MoPt5 (Cm), +1% biaxial strain in the (001) plane | AM05 | average DOS within approximately ±0.2 eV of the Fermi level: 0.961 states/eV per atom
ZrNb2N3 (P-3m1) | PBE | average DOS within approximately ±0.2 eV of the Fermi level: 0.423 states/eV per atom
La2SbO2 (I4/mmm) | PBEsol (remark: doubtful) | average DOS within approximately ±0.2 eV of the Fermi level: 0.172 states/eV per atom
SnMoSe4 (P-3m1) | rev-vdW-DF2 (remark: doubtful) | average DOS within approximately ±0.2 eV of the Fermi level: 0.296 states/eV per atom
D022 TiAl3 (I4/mmm), -2.4% uniaxial strain along [110] | WC | average DOS within approximately ±0.2 eV of the Fermi level: 0.415 states/eV per atom | Fermi-surface average of v_F: 4.793 10⁵ m/s
TaMoS2Se2 (P3m1) | vdW-DF2 | average DOS within approximately ±0.2 eV of the Fermi level: 0.449 states/eV per atom
HfTa3CN3 (Amm2) | PBE | average DOS within approximately ±0.2 eV of the Fermi level: 0.291 states/eV per atom
LaRh2As2 (P4/nmm), +1.5% biaxial strain in the (001) plane, other dimensions held | vdW-DF | average DOS within approximately ±0.2 eV of the Fermi level: 0.865 states/eV per atom | strain-induced change in total energy: 6.502 meV atom⁻¹ | direction-averaged in-plane stress σ_ip (positive for tension): 3.132 GPa
ε-Ag3Sn, +4.5% biaxial strain in the (010) plane | LDA | average DOS within approximately ±0.2 eV of the Fermi level: 0.288 states/eV per atom
LaAl2Ge2 (P-3m1) | WC | average DOS within approximately ±0.2 eV of the Fermi level: 0.367 states/eV per atom
MgCrO3 (Pm-3m) | PBE | average DOS within approximately ±0.2 eV of the Fermi level: 0.726 states/eV per atom | spin polarization near E_F: 99.67 % | maximum local spin moment: 1.771 Bohr magnetons
L11 PdPt (R-3m), +1.5% shear strain between [11-20] and [0001] | LDA | average DOS within approximately ±0.2 eV of the Fermi level: 1.784 states/eV per atom | Fermi-surface average of v_F: 3.598 10⁵ m/s | strain-induced change in total energy: 0.565 meV atom⁻¹ | shear component of the stress tensor: 0.848 GPa
rock salt YSe | r²SCAN+rVV10 | average DOS within approximately ±0.2 eV of the Fermi level: 0.488 states/eV per atom | Fermi-surface average of v_F: 8.658 10⁵ m/s
IrPtGeSi (Pm), +1% biaxial strain in the (010) plane, other dimensions held | PBE | average DOS within approximately ±0.2 eV of the Fermi level: 0.171 states/eV per atom | strain-induced change in total energy: 3.759 meV atom⁻¹ | direction-averaged in-plane stress σ_ip (positive for tension): 3.920 GPa
R8 Ge (R-3) | PW91 | average DOS within approximately ±0.2 eV of the Fermi level: 0.146 states/eV per atom
GaSn (I-4m2) | PBE | average DOS within approximately ±0.2 eV of the Fermi level: 0.534 states/eV per atom | Fermi-surface average of v_F: 10.93 10⁵ m/s
ordered Zr0.5Ti0.5Si (P2_1/m) | PBE | average DOS within approximately ±0.2 eV of the Fermi level: 0.303 states/eV per atom
ZnSnCd2O4 (I4mm), on the lattice of ZnSnGe2O4 | rev-vdW-DF2 | average DOS within approximately ±0.2 eV of the Fermi level: 0.211 states/eV per atom
VNbC2 (P4/mmm) | PBE | average DOS within approximately ±0.2 eV of the Fermi level: 0.529 states/eV per atom | Fermi-surface average of v_F: 4.982 10⁵ m/s | shear modulus (VRH average): 203.0 GPa | VRH-averaged elastic modulus E: 495.7 GPa | elastic stiffness c11: 561.2 GPa | elastic stiffness c12: 209.7 GPa
MgGa3 (Pm-3m), on the lattice of LuGa3 | r²SCAN | average DOS within approximately ±0.2 eV of the Fermi level: 0.330 states/eV per atom | Fermi-surface average of v_F: 12.68 10⁵ m/s | shear modulus (VRH average): 13.36 GPa | VRH-averaged elastic modulus E: 36.95 GPa | elastic stiffness c11: 69.88 GPa | elastic stiffness c12: 43.51 GPa
GaAlNAs (R3m) | LDA (VWN) | average DOS within approximately ±0.2 eV of the Fermi level: 0.133 states/eV per atom
RhNi2Cu (Cmmm) | PBEsol | average DOS within approximately ±0.2 eV of the Fermi level: 1.493 states/eV per atom | Fermi-surface average of v_F: 2.400 10⁵ m/s | maximum local spin moment: 0.182 Bohr magnetons
full-Heusler MnCo2Sb | PBE (remark: doubtful) | average DOS within approximately ±0.2 eV of the Fermi level: 0.332 states/eV per atom | spin polarization near E_F: 39.79 %
bcc Ta | rSCAN | average DOS within approximately ±0.2 eV of the Fermi level: 1.262 states/eV per atom | Fermi-surface average of v_F: 6.176 10⁵ m/s